[DFT-r2SCAN] Fe2La2SiGe3 [Cm]: average volume per atom = 19 Å3/atom
[SevenNet-l3i5 (machine-learned potential)] Cd2ZnFe3 [P4/mmm]: average volume per atom = 15 Å3/atom
[DFT-r2SCAN] GaB2P3 [Imm2]: calculated band gap = 0.7 eV
[DFT-HSE06] Li2O [Pnma], -0.75% uniaxial strain along [001] (remark: doubtful): directionally averaged hole effective mass (harmonic mean) = 1.443 m₀
[DFT (LDA)] Cr2MoGe [Ama2], -2% isotropic strain within the (010) plane: electronic DOS in a window of about ±0.2 eV centered on the Fermi energy = 0.685 states/eV per atom
[DFT-HSE06] GaAlCu2SSe3 [P1]: calculated lowest direct bandgap = 1.988 eV
[DFT-r2SCAN] RuZr4N4 [I4/m]: electronic DOS in a window of about ±0.2 eV centered on the Fermi energy = 0.439 states/eV per atom
[DFT-r2SCAN] CuMn4Hf5 [P4/mmm] (remark: doubtful): lowest optical-branch frequency at the BZ center (negative for an imaginary mode) = 32.68 cm-1
[PBE0@PBE] Ge2N2O [Cmc2_1], under uniaxial strain of +2% in the [010] direction: calculated lowest direct bandgap = 5.095 eV
[DFT-PBEsol] tantalum arsenide [Pnma]: electronic DOS in a window of about ±0.2 eV centered on the Fermi energy = 0.347 states/eV per atom
[r2SCAN+rVV10] CrBO4 [I-4]: magnetic moment per atom = 0.2 μB per atom
[PET-OMat-S (machine-learned potential)] NbTi3C2N2 [R3m], under uniaxial strain of -3% in the [11-20] direction: energy relative to the unstrained structure = 11.23 meV per atom, uniaxial stress (tension positive) = -11.94 GPa